Computed values

crystal  space group  case  method  remark  result
Sb2STe2  -  neutral Sb vacancy (6-fold site) in a sheet, 35-atom cell  PBE  doubtful: the moment doesn't fit the electron count, so bands are partly filled on this k-mesh  total spin moment per cell 0.653 μB; maximum local spin moment 0.164 μB
monoclinic magnesium zinc telluride MgZn4Te5  Cm  -  PBEsol  -  length of lattice vector a 7.503 Å; b 4.332 Å; cell length c 17.98 Å